crystal & space group & system & theory & remark & result & measured \\
\hline
Al2TiZrSb2 & #22 & - & DFT-PBE & - & density of states within about 0.4 eV of the Fermi energy 0.468 states/eV per atom & - \\
B2 potassium iodide(110) surface & - & 9.2 Å thick & PBE+SOC & - & ionization energy 4.52 eV & KI (Fm-3m): ionisation energy = 7.19 eV (photoelectric threshold) \\
AlInMgO4 & #160 & - & DFT-PBE & doubtful: it includes the strain energy of another functional's geometry & formation energy per atom -2.33 eV/atom & - \\
VInSe4 & #10 & - & PBE+D3(BJ) & - & density of states within about 0.2 eV of the Fermi energy 0.551 states/eV per atom; spin polarisation near the Fermi level 29.81 %; maximum local spin moment 0.615 μ_B & - \\